Computed values

Mg5In6Ga (space group No. 71) was studied in r2SCAN meta-GGA, where its bulk resistivity times mean free path along the axis where the product is largest equals 12.2 ×10⁻¹⁶ Ω m².
Within r2SCAN meta-GGA, Hf3V4Fe2 (space group No. 2) is found to have a magnetic moment per atom of 0.02 μ_B/atom.
Within r2SCAN meta-GGA, MnCoAs (space group No. 62) is found to have an elastic tensor component C44 of 74.4 GPa, an elastic tensor component C55 of 67.0 GPa and an elastic tensor component C66 of 63.6 GPa.
Within r2SCAN+rVV10, (H3O)SO3F (space group No. 62) is found to have an E_hull of 0.0 meV per atom, a crystal binding energy relative to isolated atoms of 3.84 eV atom⁻¹ and a theoretical density of 2.23 g/cc.
RbK2In3Br6 (space group No. 12) was studied in r2SCAN+rVV10, where its principal component of the electric field gradient at the rubidium site equals 1.50 ×10²¹ V/m², its EFG asymmetry parameter η at the Rb site equals 0.79, its modulus of the rubidium nuclear quadrupole coupling e²Qq/h equals 4.83 MHz, its highest Rb NQR frequency equals 2.66 MHz, its principal component of the electric field gradient at the potassium site equals -0.39 ×10²¹ V/m² and its EFG asymmetry parameter η at the K site equals 0.15.
Ag2BeSnS4 (space group I-42m) was studied in r2SCAN meta-GGA, where its bulk-to-shear modulus ratio equals 3.01, its vl equals 4.55 km/s, its sound velocity vT (shear mode) equals 2.18 km/s, its Debye sound velocity vD equals 2.46 km/s, its characteristic Debye temperature Θ equals 264 K and its minimum lattice thermal conductivity equals 0.65 W/m·K.
KPaTe2 (space group No. 166) was studied in r2SCAN+rVV10, where its K 3p PDOS per atom integrated over occupied states equals 6.0, its barycentre of the filled part of the K 3p band referenced to the Fermi energy equals -15.35 eV, its Pa 6d PDOS per atom integrated over occupied states equals 2.6, its Pa 5f PDOS per atom integrated over occupied states equals 1.9, its barycentre of the filled part of the Pa 5f band referenced to the Fermi energy equals -0.83 eV and its Te 5s PDOS per atom integrated over occupied states equals 1.7.
Within r2SCAN+rVV10, BiScS2 (space group No. 1) is found to have a ΔHf of -1.43 eV atom⁻¹.
Within r2SCAN meta-GGA, YRhCuAu (space group No. 47) is found to have a real part of the dielectric function at 633 nm of 2.3 and an ε2 at 633 nm of 29.
MgMnTeO6 (space group No. 163) was studied in r2SCAN+U, where its principal component of the electric field gradient at the magnesium site equals -0.13 ×10²¹ V/m², its EFG asymmetry parameter η at the Mg site equals 0.01, its modulus of the magnesium nuclear quadrupole coupling e²Qq/h equals 0.626 MHz, its highest Mg NQR frequency equals 0.188 MHz, its principal component of the electric field gradient at the manganese site equals 0.59 ×10²¹ V/m² and its EFG asymmetry parameter η at the Mn site equals 0.02.
Ba2AcNbO6 (space group No. 148) was studied in r2SCAN shifted to the HSE06 gap, where its index of refraction at 589 nm for light polarized perpendicular to the c-axis equals 2.09 and its c-axis refractive index at 589 nm equals 2.07.
Dy2Cu2In (space group No. 127) was studied in r2SCAN meta-GGA, where its spectral width of the indefinite-permittivity range equals 0.00 eV and its interband ε2 averaged over 800–2500 nm equals 32.